Formula, Symmetry, System, Functional, Result
cubic PtAl2, #225, "fluorite-type structure, under a constant hydrostatic pressure of 4 GPa, in tension along [111], other stresses relaxed, stress and strain counted from the hydrostatic state", r2SCAN, stiffness of the softest long-wavelength acoustic mode at a tensile strain of 12.5% -0.8 GPa
orthorhombic Si2N2O, #36, "sinoite structure, axes c < b < a, in shear on (001) along [110], other stresses relaxed", r2SCAN, stiffness of the softest long-wavelength acoustic mode at a shear strain of 26.2% 46.6 GPa